Computed values

At the HSE06 hybrid DFT level, Nb substituting for Zr in Mg2ZrTiN4 (P2/m) (1 in 4) (remark: doubtful: it includes the strain energy of another functional's geometry) shows an energy of substitution of 1.34 eV.
According to DFT (PBEsol), the (10-10) surface of TlCoCl<sub>3</sub> (P6<sub>3</sub>/mmc, No. 194) (5.9 Å slab) has a γ<sub>surf</sub> of 0.08 J/m2.
According to DFT-LDA, substitutional P on the As site in ScAsTe (P4/nmm, No. 129) (sublattice concentration 1/8) has an energy of substitution of 0.05 eV.
At the DFT-LDA level, I substituting for Te (site 6 of 7) in Zr3TiSeTe7 (P3m1) (1 in 21) shows a density of states N(E) averaged over approximately E<sub>F</sub> ± 0.4 eV of 0.502 states/eV per atom.
At the PET-OMat-S (machine-learned potential) level, Mg<sub>2</sub>In<sub>7</sub> (P-31m, No. 162) shows an arithmetic mean of the Voigt and Reuss shear moduli of 8.62 GPa, a Hill Young's modulus E<sub>H</sub> of 23.86 GPa, a c<sub>11</sub> of 41.94 GPa, a c<sub>12</sub> of 26.63 GPa, a c<sub>13</sub> of 28.32 GPa and a c<sub>33</sub> of 67.87 GPa.
According to DFT-LDA, the (001) surface of CrRu<sub>2</sub> (C2/m, No. 12) (6.0 Å slab) (remark: doubtful) has a magnetic moment per atom of 0.34 μB per atom.
According to r2SCAN meta-GGA, substitutional Sb on the Ge site in Ti<sub>4</sub>Co<sub>7</sub>Ge<sub>6</sub> (Im-3m, No. 229) (8.33% Sb substitution) has an a-axis length of 7.634 Å, an average distance from the impurity site to the 5 nearest atoms of 2.477 Å and a ΔV<sub>atom</sub>/V<sub>atom</sub> of 1.726 %.
At the r2SCAN meta-GGA level, the (100) surface of BaAg<sub>2</sub>Bi<sub>2</sub> (P4/nmm, No. 129) (7.4 Å slab) shows a density of states N(E) averaged over approximately E<sub>F</sub> ± 0.2 eV of 0.478 states/eV per atom.
According to mBJ, Na<sub>2</sub>LiBiO<sub>4</sub> (Fmmm, No. 69) has an absorption edge at α = 10 μm⁻¹ of 3.059 eV, a R at 589 nm of 11.22 %, a n(589 nm) of 2.008, an extinction coefficient at 589 nm of 0.000, a n(193 nm) of 1.660 and an extinction coefficient at 193 nm of 0.870.
According to DFT (PBEsol), Ni substituting for Co in TaCoGe (F-43m) (1 in 8) has an energy of substitution of 0.89 eV.
At the TM level, ScInAl2N4 (C2/m) shows a calculated E<sub>g</sub>^dir of 2.170 eV.
According to r2SCAN meta-GGA, Ca<sub>2</sub>Nb<sub>4</sub>IrPt<sub>3</sub> (Amm2, No. 38) (remark: doubtful: it relaxed to a cell whose proportions differ from the given one's by over 8%) has a volume per atom of 21.2 Å3/atom.
At the HSE06 hybrid DFT level, substitutional P on the S site (site 1 of 3) in La<sub>3</sub>MnGaS<sub>7</sub> (P6<sub>3</sub>, No. 173) (sublattice concentration 1/14) (remark: not the ground state) shows a calculated max. energy gap near E<sub>F</sub> of 2.005 eV, a calculated highest occupied to lowest unoccupied eigenvalue gap of 0.000 eV, a total spin magnetic moment of the cell of 9 μ_B and a maximum site-projected spin moment of 4.327 μ_B.
At the HSEsol level, the (001) surface of CaO<sub>2</sub> (Immm, No. 71) (13.7 Å slab) shows a calculated bandgap energy of 3.93 eV.
According to PET-OMat-S (machine-learned potential), a neutral Au vacancy defect in MnAu<sub>2</sub>Al (P6<sub>3</sub>/mmc, No. 194) (vs. pure elements, 32 atoms/cell) has a defect formation energy of 0.79 eV.
According to DFT (PBEsol), the (100) surface of LaPdSn2 (Cmcm) (9.0 Å film) has a density of states N(E) averaged over approximately E<sub>F</sub> ± 0.2 eV of 0.554 states/eV per atom.